DFT results

formula, symmetry, theory, density of states within about 0.4 eV of the Fermi level [states/eV per atom]
Ta2N, P-31m, AM05, 0.376